Calculated properties

Calculations on gaseous Si(O)H2 (name: dihydridooxosilicon) with G0W0@ωB97X-D3(BJ)//ωB97X-D3(BJ) (remark: not checked against measurements) yield an ionisation energy of occupied level 6, counted from the highest, degenerate levels grouped of 28.8 eV.